Computed values

Within GLLB-SC, BaSr3SeTe3 (Amm2) ((010) in-plane biaxial strain of +1%) is found to have a hole mass (harmonic mean over directions) of 0.481 m_e.
As4Se5 (P21/m) was studied in optPBE-vdW (remark: doubtful), where its hole mass (harmonic mean over directions) equals 1.669 m_e.